First-principles data

* Sn4La10O3 (I4/mmm): r2SCAN+rVV10 V/N 27.1 Å^3/atom
* Zn2SiTe4 (I-42m): vdW-DF3-opt2 V/N 30.0 Å^3/atom